## antipolar Pbca ZrO2 (001) slab in vacuum (6 cation layers), indexed on a 10.1 × 5.3 × 5.1 Å cell, bare, doped with 2 N for O and 1 O vacancy per 53 Å² cell, dopants in the second cation layer
r²SCAN+rVV10 results
remark: not checked against measurements; includes a lasting rearrangement of the host; includes a move of the O vacancy to the surface
nitrogen doping energy ΔE for film + NH3 → doped film + H2O: 2.755 eV per N
dopant-induced shift in the vacuum-level step ΔE_vac (dopant side minus far side): 0.71 eV

## Gd substituting for Hf paired with an O vacancy at the 180° domain wall on (100) in polar orthorhombic (Pca2₁) Hf0.5Zr0.5O2, flipped tetragonal pattern, in-register polar layers, cation layers alternate along c, pair at (0, 0, 0) and (0.25, -0.25, 0.25) of nonpolar parent cell, total charge +1, O site CN 3, DW area 51 Å²/pair
LDA on r²SCAN+rVV10 geometries results
remark: not checked against measurements; uncorrected for its images' field, which can attract the wall
absolute energy difference between the two domains: 0.008 eV

## a-InGaZnO4, Zn atom (bonded to 4 O; 3.80 Å from the defect) at an O vacancy holding one H (charge -1; as H on metal; the missing O was bonded to 3 In; nearest metals In at 1.7 Å, In at 1.8 Å, In at 2.2 Å, Zn at 3.1 Å and In at 3.2 Å)
LAK on r²SCAN geometries results
remark: such values missed their lab check; a learned potential made the glass; it may ionize in a larger cell; metals trap two of the electrons, and in HSE06 such forms are almost never as stable as charge +1
⁶⁷Zn quadrupolar coupling constant C_Q: 20.0 MHz

## V_O defect in the interface region of a-HfO2 on a-InGaZnO4, 2.0 Å deep in a-InGaZnO4, measured from interface 2
r²SCAN results
remark: one site in one model; shallow levels aren't counted; a nearby site is lower; a lower state of another sort isn't counted; a lower structure may be missing
equilibrium charge state over the entire bandgap of amorphous InGaZnO4: 2 e

## a-InGaZnO (In:Ga:Zn = 2:1:1), O atom (bonded to 2 In, 1 Ga and 1 Zn at 1.91 to 2.21 Å), quenched sample no. 8, free of defects
LAK on r²SCAN geometries results
remark: such values missed their lab check; a learned potential made the glass; the sign means little, as η is near 1
oxygen-17 quadrupolar coupling C_Q: -2.93 MHz

## substitutional Zr at a site 4.6 Å below the Mo(100) surface
rev-vdW-DF2 results
perpendicular height of zirconium measured from the outermost atoms of the clean surface: -4.57 Å
Δr(Zr) relative to the lattice site: 0.03 Å
r(Zr–nearest Mo): 2.76 Å
Bader effective charge of Zr: 1.03 e
maximum host-atom displacement: 0.06 Å

## free-standing slab model of the anatase (I41/amd) TiO2 (101) surface containing 6 cation layers, 2×1 surface cell, unpassivated surfaces, 2 Nd_Ti and 1 V_O per 39 Å² supercell, dopants in the central layers of the slab
r²SCAN on r²SCAN+rVV10 geometries results
remark: not checked against measurements
solution energy (taking up hexagonal Nd2O3 and giving off rutile TiO2): 0.657 eV per Nd
absolute change on doping in the vacuum-level difference between the two faces: 0.47 eV

## reaction Rh(C2H4)2(acac)* → Rh(CH3C(O)CHC(CH2)O)(C2H4)2* + H* on Rh(211) precovered with 4.5 Si per nm², 1.78 nm² cell, acac: acetylacetonate
r²SCAN+rVV10//rev-vdW-DF2 results
remark: the same calculation in rev-vdW-DF2 missed its lab check on clean surfaces' barriers; the slab's lower magnetic state isn't used
activation energy from the adsorbed reactant: 0.58 eV
saddle-point energy with respect to the gaseous reactant: -3.19 eV